Simulation summary

Compound  Space group  Case  Method  Remark  Mean distance from the Ge site to its 4 nearest neighbours [Å]
MgGeO₂  C2/m, no. 12  -  PBE  -  2.262
Ge₂CO₆  C2, no. 5  same cell size and shape as Si₂CO₆  PBE  doubtful  1.774
MgGeZn₂O₄  Cm, no. 8  -  PBEsol  -  2.180